First-principles data

Formula  System  Theory  Remark  Result
bare tungsten(110)  reaction WOCl4 → WOCl3* + Cl* at a full inhibitor layer of (dimethylamino)trimethylsilane (bound by SiMe3(NMe2) → SiC5H14N* + ½ H2; 2.0 per nm²), less one molecule per cell,, at a gas pressure of 10 Pa, in a 1.48 nm² simulation cell  transition-state theory on r2SCAN+rVV10  not checked against measurements; an upper limit; with estimated vibrations  decadic logarithm of the reaction probability per incident molecule at 400 °C 0.0
Mo(110), with half a layer of O in threefold hollows (2×1)  tetrakis(dimethylamido)hafnium adsorbed on a full inhibitor layer of aniline (bound by aniline → C6H6N* + ½ H2; 3.9 per nm²), less one molecule per cell,, 1.82 nm² cell, gas at 10 Pa  transition-state theory on rev-vdW-DF2//r2SCAN+rVV10  not checked against measurements; with estimated vibrations  log10 of the equilibrium site occupancy (fraction of sites) by the intact molecule at 250 °C, neglecting reactions -9.1
amorphous SiO₂ surface bearing 4.1 OH groups per nm²  reaction AlH3(NMe3) → AlH3* + NMe3 (AlH3(NMe3) = trihydrido(trimethylamine)aluminium) at a full inhibitor layer of (dimethylamino)trimethylsilane (bound by SiMe3(NMe2) + H* → SiC3H9* + C2H7N; 2.8 per nm²), less one molecule per cell,, at a gas pressure of 10 Pa, in a 1.45 nm² simulation cell  transition-state theory on HSE06-D3(BJ)//r2SCAN+rVV10  not checked against measurements; from a constrained structure, not a true saddle; one patch of a glass that a learned potential made; the products lie above the transition state; the slab has a lower form; with estimated vibrations  activation energy of the reaction from the adsorbed state, from the local Arrhenius slope at 250 °C 0.49 eV; lg(k/s⁻¹) for the reaction starting from the adsorbed state, 250 °C 8.0; decadic logarithm of the reaction probability per incident molecule at 250 °C -4.5
amorphous HfO₂ surface bearing 6.7 OH groups per nm²  (cyclopentadienyl)tris(dimethylamido)hafnium adsorbed on a full inhibitor layer of 1-hexyne (bound by BuCCH + OH* → C6H9* + H2O; 5.0 per nm²), at a gas pressure of 10 Pa, in a 1.19 nm² simulation cell  transition-state theory on ωB97M-V//r2SCAN+rVV10  not checked against measurements; one patch of a glass that a learned potential made; with estimated vibrations  log10 of the equilibrium site occupancy (fraction of sites) by the intact molecule at 250 °C, neglecting reactions -6.9
Si0.5Ge0.5(100), with OH on each dimer's Si and H on its Ge, on alternate sides of the row  inhibitor layer of butanethiol (bound by BuSH → C4H9S* + H*, opening a bond of the surface), 1.22 nm² cell  HSE06-D3(BJ)//r2SCAN+rVV10  r2SCAN+rVV10 missed its lab check on layers' densities and losses; one more molecule would fit; this layer may not form  areal density at saturation (limit: no sites left, or further molecules bound more than 0.5 eV less strongly than the first) 1.6 molecules per nm²
O-terminated TiN(111) with 1 ML O on the sites of the next N layer and H on 1/3 of the O atoms  reaction O-H* + Mo(C6H6)2 → O-Mo(C6H6)(C6H6·H)*, 0.93 nm² periodic slab model  rev-vdW-DF2//r2SCAN+rVV10  r2SCAN+rVV10 missed its lab check on barriers; a lower path may exist; the path was followed in a higher electronic state  activation energy from the adsorbed state 1.91 eV
bare copper(111)  dimethylbis(methylcyclopentadienyl)hafnium adsorbed on a full inhibitor layer of aniline (bound by aniline → C6H6N* + ½ H2; 5.4 per nm²), less one molecule per cell,, 1.48 nm² periodic slab model  r2SCAN+rVV10  not checked against measurements  E_ads of the molecule (negative = bound) -0.69 eV
bare ruthenium(0001)  reaction Cu(hfac)2 → C10HCuF12O4* + H* (by C-H scission; Cu(hfac)2 = bis(hexafluoroacetylacetonato)copper), 1.57 nm² periodic slab model  rev-vdW-DF2//r2SCAN+rVV10  r2SCAN+rVV10 missed its lab check on barriers; crowded by its periodic images; the adsorbed molecule has a nearly broken bond  activation energy from the adsorbed state 1.42 eV
(0001) surface of wurtzite CoO bearing 5.7 bridging OH groups per square nanometre, representing cobalt native oxide  reaction C4H9O3P* + H* → C4H10 + O3P* at a full inhibitor layer of butylphosphonic acid (bound by BuPO3H2 → PC4H10O3* + H*; 2.8 per nm²), 1.40 nm² periodic slab model  HSE06-D3(BJ)//r2SCAN+rVV10  r2SCAN+rVV10 missed its lab check on layers' densities and losses; other bonds change too  barrier height 3.08 eV
pristine Ru(0001) compared to a-SiO₂ with a surface OH density of 4.1 per nm²  initial uptake of trihydrido(trimethylamine)aluminium with no inhibitor, 10 Pa precursor partial pressure  transition-state theory on r2SCAN+rVV10 (no better than guessing on published processes)  this method missed its lab check on sticking probabilities; first steps on ideal surfaces, not a film's selectivity; one patch of a glass that a learned potential made; the slab has a lower form; this approach missed its lab check on selectivity; uptake on Ru(0001) may be too high  log10 of the uptake selectivity for Ru(0001) over SiO₂ (ratio of rates) at 150 °C 0.0; log10 of the uptake selectivity for Ru(0001) over SiO₂ (ratio of rates) at 250 °C 0.0; log10 of the uptake selectivity for Ru(0001) over SiO₂ (ratio of rates) at 350 °C 0.1
bare iridium(111)  reaction HfCp(NMe2)3 → C11H22HfN3* + H* (by C-H scission; HfCp(NMe2)3 = (cyclopentadienyl)tris(dimethylamido)hafnium), at a gas pressure of 10 Pa, in a 1.02 nm² simulation cell  transition-state theory on rev-vdW-DF2//r2SCAN+rVV10  this method missed its lab check on sticking probabilities; crowded by its periodic images  base-10 logarithm of the reverse rate coefficient in s⁻¹ at 250 °C 5.8; decadic logarithm of the reaction probability per incident molecule at 250 °C 0.0
amorphous WO3 with 4.1 OH per nm² (a model of tungsten's native oxide), carrying the product of O-H* + Mo(NtBu)2(NMe2)2 → O-Mo(NtBu)2(NMe2)* + HNMe2  H2 adsorbed, 1.46 nm² periodic slab model  optB88-vdW//r2SCAN+rVV10  not checked against measurements; one patch of a glass that a learned potential made; the precursor's own reaction is doubtful  E_ads of the molecule (negative = bound) -0.14 eV
bare W-terminated (0001) surface of WC  Mo(CO)6 adsorbed, 0.88 nm² periodic slab model  transition-state theory on rev-vdW-DF2//r2SCAN+rVV10  not checked against measurements  Ea(molecular desorption, 250 °C) in the Arrhenius rate law 4.67 eV; log10[k_des,mol (s⁻¹)] at 150 °C -34.6; log10[k_des,mol (s⁻¹)] at 250 °C -24.0; log10[k_des,mol (s⁻¹)] at 350 °C -16.8; log10[k_des,mol (s⁻¹)] at 450 °C -11.6
amorphous MoO₃ slab with a surface OH density of 4.1 per nm², modeling the native oxide on molybdenum  reaction O-H* + MoCl5 → O-MoCl4* + HCl at a full inhibitor layer of bis(dimethylamino)dimethylsilane (bound by SiMe2(NMe2)2 + H* → SiC4H12N* + C2H7N; 2.0 per nm²), at a gas pressure of 10 Pa, in a 1.46 nm² simulation cell  transition-state theory on r2SCAN+rVV10  not checked against measurements; a structure isn't fully relaxed; from a constrained structure, not a true saddle; its electronic state is in doubt; one patch of a glass that a learned potential made; with estimated vibrations  activation energy of the reaction from the adsorbed state, from the local Arrhenius slope at 400 °C 0.64 eV; log10 of the pre-exponential factor for the reaction from the adsorbed state in s⁻¹ at 400 °C 14.1; lg(k/s⁻¹) for the reaction starting from the adsorbed state, 400 °C 9.3
hydroxylated monoclinic ZrO2(-111), with 4.5 bridging OH per nm², carrying the product of O-H* + Ru(EtCp)(NC4H4) → O-Ru(EtCp)* + pyrrole  H2 adsorbed, 1.33 nm² periodic slab model  ωB97M-V//r2SCAN+rVV10  not checked against measurements; the precursor's own reaction is doubtful  E_ads of the molecule (negative = bound) -0.21 eV
bare cobalt(0001)  reaction Ru(EtCp)2 → Ru(EtCp)* + EtCp* (Ru(EtCp)2 = bis(ethylcyclopentadienyl)ruthenium) at a full inhibitor layer of bis(dimethylamino)dimethylsilane (bound by SiMe2(NMe2)2 → SiC6H17N2* + ½ H2; 0.7 per nm²), at a gas pressure of 10 Pa, in a 1.47 nm² simulation cell  transition-state theory on optB88-vdW//r2SCAN+rVV10  not checked against measurements; from a constrained structure, not a true saddle; the inhibitors move aside, over an unknown barrier; with estimated vibrations  lg(k/s⁻¹) for the reaction starting from the adsorbed state, 250 °C 8.6
β-Si3N4(0001) with 6.0 OH and 6.0 NH per nm², carrying the product of O-H* + Mo(MeCp)(CO)2(NO) → O-Mo(CO)2(NO)* + MeCpH  reaction Mo(CO)2(NO)* + H2 → MoH(CO)2(NO)* + H* (with that H on an atom that held the fragment), at a gas pressure of 10 Pa, in a 1.50 nm² simulation cell  transition-state theory on ωB97M-V//r2SCAN+rVV10  not checked against measurements; the precursor's own reaction is doubtful; the product can fall back, so it assumes a further step that takes 1 s; the slab has a lower form; with estimated vibrations  log10 of the site-normalised net rate (s⁻¹) at 150 °C, parallel reactions not considered -17.4; log10 of the site-normalised net rate (s⁻¹) at 250 °C, parallel reactions not considered -16.0; log10 of the site-normalised net rate (s⁻¹) at 350 °C, parallel reactions not considered -15.1; log10 of the site-normalised net rate (s⁻¹) at 450 °C, parallel reactions not considered -14.4
amorphous Ta2O5 with 4.7 OH per nm², carrying the product of O-H* + Ru(acac)3 → O-Ru(acac)2* + Hacac  reaction Ru(acac)2* + H2 → RuH(acac)* + Hacac, at a gas pressure of 10 Pa, in a 1.27 nm² simulation cell  transition-state theory on optB88-vdW//r2SCAN+rVV10  not checked against measurements; a higher saddle may lie on the way; a structure isn't fully relaxed; an unconfirmed saddle; from a constrained structure, not a true saddle; one patch of a glass that a learned potential made; the slab has a lower form  log10 of the site-normalised net rate (s⁻¹) at 150 °C, parallel reactions not considered -8.7; log10 of the site-normalised net rate (s⁻¹) at 250 °C, parallel reactions not considered -6.0; log10 of the site-normalised net rate (s⁻¹) at 350 °C, parallel reactions not considered -4.6; log10 of the site-normalised net rate (s⁻¹) at 450 °C, parallel reactions not considered -3.6
distorted cubic TaN(100), bare  HfCl4 adsorbed on a full inhibitor layer of 3-hexyne (bound by hexyne → C6H9* + ½ H2; 3.2 per nm²), 1.54 nm² periodic slab model  rev-vdW-DF2//r2SCAN+rVV10  not checked against measurements; its electronic state is in doubt; the ideal slab's distortion is peculiar to this cell  E_ads of the molecule (negative = bound) -0.42 eV
amorphous Al₂O₃ surface bearing 7.2 OH groups per nm²  reaction [C6H5O3P]H* + MoCl5 → [C6H5O3P]MoCl4* + HCl at a full inhibitor layer of phenylphosphonic acid (bound by PhPO3H2 + OH* → PC6H6O3* + H2O; 3.6 per nm²), at a gas pressure of 10 Pa, in a 1.11 nm² simulation cell  transition-state theory on r2SCAN+rVV10  not checked against measurements; one patch of a glass that a learned potential made; the slab has a lower form; with estimated vibrations  activation energy of the reaction from the adsorbed state, from the local Arrhenius slope at 400 °C 2.02 eV; log10 of the pre-exponential factor for the reaction from the adsorbed state in s⁻¹ at 400 °C 10.3; lg(k/s⁻¹) for the reaction starting from the adsorbed state, 400 °C -4.8; decadic logarithm of the reaction probability per incident molecule at 400 °C -15.3
disordered RuO2 layer on Ru(0001), with 3.8 OH per nm² (a model of ruthenium's native oxide)  tris(acetylacetonato)ruthenium adsorbed, 1.57 nm² cell  optB88-vdW//r2SCAN+rVV10  not checked against measurements; its electronic state is in doubt; one patch of a glass that a learned potential made  E_ads of the molecule (negative = bound) -1.79 eV